First-principles data

| formula | case | functional | remark | result |
|---|---|---|---|---|
| single Ti atom on freestanding 1T-PtSe<sub>2</sub> monolayer with one Se vacancy in the top Se layer | - | r2SCAN+rVV10 | this method missed its lab check | transition-state energy for penetration relative to the free atom -3.20 eV; energy of the penetration transition state referenced to bulk Ti 1.67 eV |
| adsorbed platinum cluster of 2 atoms on single-layer WSe<sub>2</sub> | most stable configuration found, no reaction with the surface | r2SCAN+rVV10 | this method missed its lab check; the flat form isn't level | energy gain per atom on clustering of isolated adatoms (positive if clustering is favourable) 0.23 eV; adatom detachment energy (one atom, final state an isolated adatom) 0.45 eV; energy per atom relative to the bulk metal 3.21 eV; E<sub>bind</sub> per atom, free-atom reference (positive = stable) 2.90 eV |